First-principles data

compound, space group, case, method, density of states within about 0.2 eV of the Fermi energy [states/eV per atom]
BaZrPd2Sb2, "P-3m1, no. 164", "(11-20) slab, 9.1 Å thick film", SOGGA, 0.423
SrRhNiSb2, "P4/nmm, no. 129", -, GGA-PBEsol, 0.720
Y3Cu2Zn4, -, "film with its surfaces parallel to the (001) planes, approximately 8 Å thick, indexed in the ordered unit cell, with Lu on the outermost Y sites", vdW-DF-cx, 0.894
C40 TaSi2, P6422, "(11-20) surface, 7.9 Å film", r2SCAN+SOC, 0.455
ScHfZr2, "Pnma, no. 62", "(001) slab, 19.2 Å thick film", r²SCAN, 0.867
AgCu8, "R-3, no. 148", -, GGA-PBEsol, 0.301
Sc6AgTe2, P-62m, "(10-10) surface, 6.7 Å film", HSE, 0.795
WZnAl2, "I-4m2, no. 119", "(100) slab, 9.2 Å thick film", GGA-PBEsol, 0.555